First-principles data

Task: estimate the r2SCAN-L result for Co2ZrGe2 (cobalt zirconium germanide) [I4/mmm] ((110) plane strained biaxially by +1.6%, remaining dimensions unchanged).
Answer: DOS near E_F (about ±0.2 eV) 0.636 states/eV per atom

Q: What does DFT (r2SCAN) give for HfPd2Ag [I4/mmm] (on the lattice of HfPd2Cu)?
A: The DOS near E_F (about ±0.2 eV) is 0.321 states/eV per atom and the ⟨v_F⟩ is 6.155 10⁵ m/s.

Task: estimate the DFT (LDA) result for MgScCu2 [P4/mmm].
Answer: DOS near E_F (about ±0.2 eV) 0.549 states/eV per atom and ⟨v_F⟩ 5.585 10⁵ m/s

Task: estimate the DFT (PBEsol) result for ZrOsSi (zirconium osmium silicide) [P-62m].
Answer: DOS near E_F (about ±0.2 eV) 0.468 states/eV per atom, VRH shear modulus G 118.9 GPa, polycrystalline Young's modulus (Hill) 303.6 GPa, second-order elastic constant C11 398.5 GPa, second-order elastic constant C12 135.2 GPa and second-order elastic constant C13 171.2 GPa

Q: What does DFT (PBEsol) give for LaRu2Ge2 (lanthanum ruthenium germanide) [I4/mmm]?
A: The DOS near E_F (about ±0.2 eV) is 0.465 states/eV per atom.

Q: What does hybrid DFT (HSE06) give for CaAg4Sb2 (calcium silver antimonide) [R-3m]?
A: The DOS near E_F (about ±0.2 eV) is 0.105 states/eV per atom.

Q: What does LAK give for TiCd2Sn [P4/mmm] (on the lattice of TiAu2Sn)?
A: The DOS near E_F (about ±0.2 eV) is 0.354 states/eV per atom and the ⟨v_F⟩ is 5.610 10⁵ m/s.

Q: What does r2SCAN+SOC give for Ti4ZrN4 (titanium zirconium nitride) [I4/m] (-1.5% (001) biaxial strain)?
A: The DOS near E_F (about ±0.2 eV) is 0.481 states/eV per atom.

Q: What does LDA+SOC give for Sn2Si3C4Ge [P3m1] (under uniaxial strain of +1% in the [11-20] direction)?
A: The DOS near E_F (about ±0.2 eV) is 0.103 states/eV per atom.

Task: estimate the hybrid DFT (HSE06) result for Ca2ScSe3 (calcium scandium selenide) [Immm] (using the Ca2LaSe3 cell parameters).
Answer: DOS near E_F (about ±0.2 eV) 0.382 states/eV per atom

Task: estimate the DFT (PBEsol) result for PbTiSe3 (lead titanium selenide) [P4mm].
Answer: DOS near E_F (about ±0.2 eV) 0.144 states/eV per atom

Task: estimate the hybrid DFT (HSE06) result for Y2NiZnSi2 (yttrium nickel zinc silicide) [Pmm2] (at a pressure of 5 GPa).
Answer: DOS near E_F (about ±0.2 eV) 0.411 states/eV per atom

Q: What does DFT (LDA) give for LaPdSi (lanthanum palladium silicide) [P63/mmc]?
A: The DOS near E_F (about ±0.2 eV) is 0.909 states/eV per atom.

Q: What does r2SCAN+rVV10 give for intermetallic RhNi [P4/mmm]?
A: The DOS near E_F (about ±0.2 eV) is 1.446 states/eV per atom and the ⟨v_F⟩ is 3.482 10⁵ m/s.

Q: What does DFT (PBEsol) give for CoAuBi3 [P21/m]?
A: The DOS near E_F (about ±0.2 eV) is 0.578 states/eV per atom.

Task: estimate the revTPSS result for γ-CuTi-type TiAg.
Answer: DOS near E_F (about ±0.2 eV) 0.463 states/eV per atom

Task: estimate the LDA+SOC result for Zr2SSeTe2 [Pm].
Answer: DOS near E_F (about ±0.2 eV) 0.198 states/eV per atom

Q: What does DFT (r2SCAN) give for intermetallic Au2AgCoIn2 [P-4m2] (remark: not the ground state)?
A: The DOS near E_F (about ±0.2 eV) is 0.400 states/eV per atom, the spin polarization around the Fermi energy is -11.71 % and the maximum spin magnetic moment on a single atom is 2.083 μB.

Q: What does hybrid DFT (HSE06) give for intermetallic Mg2In [Pmmn]?
A: The DOS near E_F (about ±0.2 eV) is 0.281 states/eV per atom.

Task: estimate the optB88-vdW result for intermetallic ScHf3Zr2 [P-62m].
Answer: DOS near E_F (about ±0.2 eV) 0.694 states/eV per atom

Task: estimate the hybrid DFT (HSE06) result for MoV2S6 (molybdenum vanadium sulfide) [R-3].
Answer: DOS near E_F (about ±0.2 eV) 0.449 states/eV per atom

Task: estimate the BEEF-vdW result for Pt5Au [P4/mmm] (-2.4% biaxial strain in the (001) plane).
Answer: DOS near E_F (about ±0.2 eV) 1.475 states/eV per atom and average in-plane stress (tensile positive) -5.085 GPa

Task: estimate the HISS result for antiperovskite Sc3InN [Pm-3m] (-3.6% uniaxial strain along [110], other dimensions held).
Answer: DOS near E_F (about ±0.2 eV) 0.394 states/eV per atom, E_strained − E_unstrained 19.34 meV per atom and uniaxial stress (tension positive) -10.24 GPa

Q: What does vdW-DF-cx give for intermetallic LaAu [Cmcm]?
A: The DOS near E_F (about ±0.2 eV) is 0.737 states/eV per atom and the ⟨v_F⟩ is 4.376 10⁵ m/s.

Task: estimate the DFT (PBEsol) result for intermetallic La5Ag [P4/mmm] ((110) plane strained biaxially by +3%, remaining dimensions unchanged).
Answer: DOS near E_F (about ±0.2 eV) 1.531 states/eV per atom, E_strained − E_unstrained 12.11 meV per atom and average in-plane stress (tensile positive) 1.853 GPa

Task: estimate the hybrid DFT (HSE06) result for LaScSb (lanthanum scandium antimonide) [I4/mmm].
Answer: DOS near E_F (about ±0.2 eV) 0.721 states/eV per atom

Q: What does WC give for ordered Ba0.5Sr0.5Zn2 [Imm2]?
A: The DOS near E_F (about ±0.2 eV) is 0.620 states/eV per atom.

Q: What does WC give for intermetallic MgNi2Al [P4/mmm] (under uniaxial strain of +2.25% in the [110] direction)?
A: The DOS near E_F (about ±0.2 eV) is 0.538 states/eV per atom and the ⟨v_F⟩ is 4.999 10⁵ m/s.

Q: What does HSEsol give for intermetallic Ti3Mn [Immm]?
A: The DOS near E_F (about ±0.2 eV) is 0.445 states/eV per atom and the ⟨v_F⟩ is 4.382 10⁵ m/s.

Task: estimate the SCAN result for intermetallic CdLaYAl [F-43m] (using the MgLaYAl cell parameters).
Answer: DOS near E_F (about ±0.2 eV) 0.740 states/eV per atom and ⟨v_F⟩ 3.473 10⁵ m/s

Task: estimate the SCAN+rVV10 result for Ir4Cu3 [R3] (at 10 GPa).
Answer: DOS near E_F (about ±0.2 eV) 0.858 states/eV per atom

Q: What does HSE12 give for δ-AuSn [P63/mmc] (under uniaxial strain of -1% in the [0001] direction)?
A: The DOS near E_F (about ±0.2 eV) is 0.295 states/eV per atom, the ⟨v_F⟩ is 12.15 10⁵ m/s, the E_strained − E_unstrained is 0.966 meV per atom and the uniaxial stress (tension positive) is -1.381 GPa.